Calculated properties

formula; symmetry; system; theory; remark; result
sapphire (Al2O3); -; H_i center, S6 geometry, q = -1; PBEsol at r2SCAN's lattice; -; mean distance from H to 2 Al neighbours (for the defect's H) 1.670 Å
wurtzite AlN; P63mc; H_i–Vac_N complex, Cs-symmetric defect, net charge 0; HSE06 at r2SCAN's lattice; -; mean distance from H to 2 Al neighbours (for the defect's H) 1.639 Å
B3 AlAs; -; H_i center, defect charge -1, point group C2v; HSE06 at r2SCAN's lattice; the cell may be too small; mean distance from H to 2 Al neighbours (for the defect's H, 64-site cell, one k-point) 1.877 Å
rhombohedral LaAlO3; R-3c; vacancy of O next to interstitial H, charge +1, C2 symmetry; PBEsol at r2SCAN's lattice; the H fills the vacancy; mean distance from H to 2 Al neighbours (for the defect's H, 80-site cell, one k-point) 2.003 Å